At the B3LYP-D4/C-PCM level, the fifth transition state in the aqueous cleavage of the Si-O bond of SiF3-OSn(OH)3 (a cluster model of a silicate of Sn) by H3PO4 (3 further explicit waters, etchant at 1 mol/L, associative path; at this point: Si-O breaks) shows a r(Si–O_leaving) of 2.388 Å and an absolute value of the imaginary frequency of 49 cm⁻¹. At the B3LYP-D4/C-PCM level, the first transition state in the aqueous cleavage of the Si-O bond of Si(OH)2-O in the ring Si(OH)2O(SiH2O)4 (a cluster model of SiO2) by HF with HCl (3 further explicit waters, etchant at 1 mol/L, its parts already together, associative path; at this point: Si-F forms and H transfer) shows a r(Si–O_leaving) of 1.690 Å, an absolute value of the imaginary frequency of 174 cm⁻¹, a bond-forming Si–F distance of 2.116 Å and an entering group–reaction centre–leaving group angle of 177 deg.